| Compound | Space group | Method | Electronic density of states near the Fermi level (within about 0.4 eV) [states/eV per atom] |
|---|---|---|---|
| Pt4LaSi | Cmmm | GGA-PBEsol | 0.413 |
| HfTi2Ru4Al | Pmmm | DFT-LDA | 0.401 |